Simulation summary

Within r²SCAN, TaCoAu (space group I4mm) is found to have a real part of the relative permittivity at 633 nm of 22 and an imaginary part of the relative permittivity at 633 nm of 29.
Mn6FeSnN2 (space group P4/mmm, no. 123) was studied in r²SCAN, where its real part of the relative permittivity at 633 nm equals 1.9 and its imaginary part of the relative permittivity at 633 nm equals 17.
VRuIr6 (space group P4/mmm, no. 123) was studied in r²SCAN, where its real part of the relative permittivity at 633 nm equals -10 and its imaginary part of the relative permittivity at 633 nm equals 44.
Ag7Ge (space group Fm-3m, no. 225) was studied in r²SCAN, where its real part of the relative permittivity at 633 nm equals -21 and its imaginary part of the relative permittivity at 633 nm equals 9.8.
Sc2Pt3Sn (space group P-3m1, no. 164) was studied in r²SCAN, where its real part of the relative permittivity at 633 nm equals -5.7 and its imaginary part of the relative permittivity at 633 nm equals 11.
Within r²SCAN, Sc3Ag2Zn (space group P4/mmm) is found to have a real part of the relative permittivity at 633 nm of -2.2 and an imaginary part of the relative permittivity at 633 nm of 9.3.
Mg6PdCu (space group I4/mmm) was studied in r²SCAN, where its real part of the relative permittivity at 633 nm equals -21 and its imaginary part of the relative permittivity at 633 nm equals 18.
Y3Mg3CuAgGa (space group P-6, no. 174) was studied in r²SCAN, where its real part of the relative permittivity at 633 nm equals -8.5 and its imaginary part of the relative permittivity at 633 nm equals 19.
Within r²SCAN, Sr2YPd4Ga3 (space group P-4m2, no. 115) is found to have a real part of the relative permittivity at 633 nm of -7.4 and an imaginary part of the relative permittivity at 633 nm of 11.
Within r²SCAN, Pd3Zn2Al (space group Cmmm) is found to have a real part of the relative permittivity at 633 nm of -8.6 and an imaginary part of the relative permittivity at 633 nm of 4.6.
Tl2Ag2Se3S (space group C2, no. 5) was studied in r2SCAN+rVV10, where its real part of the relative permittivity at 633 nm equals 5.1 and its imaginary part of the relative permittivity at 633 nm equals 8.0.
Within r²SCAN, Nb2W3Mo (space group Imma, no. 74) is found to have a real part of the relative permittivity at 633 nm of -4.4 and an imaginary part of the relative permittivity at 633 nm of 24.
Within r²SCAN, La4Ag3Au (space group P4/mmm, no. 123) is found to have a real part of the relative permittivity at 633 nm of -2.4 and an imaginary part of the relative permittivity at 633 nm of 14.
Within r²SCAN, BaIn3Sn (space group Imm2, no. 44) is found to have a real part of the relative permittivity at 633 nm of -0.49 and an imaginary part of the relative permittivity at 633 nm of 28.
Within r²SCAN, Zr2Ti5Co2Rh (space group P4/mbm, no. 127) is found to have a real part of the relative permittivity at 633 nm of 0.22 and an imaginary part of the relative permittivity at 633 nm of 25.
ScZr4 (space group I4/m, no. 87) was studied in r²SCAN, where its real part of the relative permittivity at 633 nm equals -4.9 and its imaginary part of the relative permittivity at 633 nm equals 17.
Within r²SCAN, beta-Ta2H is found to have a real part of the relative permittivity at 633 nm of 4.8 and an imaginary part of the relative permittivity at 633 nm of 19.
Mo2Pd3Pt2 (space group C2/m, no. 12) was studied in r²SCAN, where its real part of the relative permittivity at 633 nm equals -6.4 and its imaginary part of the relative permittivity at 633 nm equals 36.
Ti2Au3Zn3 (space group R3m, no. 160) was studied in r²SCAN, where its real part of the relative permittivity at 633 nm equals 1.5 and its imaginary part of the relative permittivity at 633 nm equals 12.
Within r²SCAN, Mg2TaRh5B2 (space group P4/mbm) is found to have a real part of the relative permittivity at 633 nm of 6.9 and an imaginary part of the relative permittivity at 633 nm of 17.
Pt2Cu5Au2 (space group C2/m, no. 12) was studied in r²SCAN, where its real part of the relative permittivity at 633 nm equals -9.7 and its imaginary part of the relative permittivity at 633 nm equals 16.
Sr2AuZn2 (space group Amm2) was studied in r²SCAN, where its real part of the relative permittivity at 633 nm equals -6.9 and its imaginary part of the relative permittivity at 633 nm equals 7.5.
RhIrPt (space group P3m1, no. 156) was studied in r²SCAN, where its real part of the relative permittivity at 633 nm equals -28 and its imaginary part of the relative permittivity at 633 nm equals 29.
Within r²SCAN, Ti5Ta5Mo2 (space group C2/m, no. 12) is found to have a real part of the relative permittivity at 633 nm of -4.1 and an imaginary part of the relative permittivity at 633 nm of 15.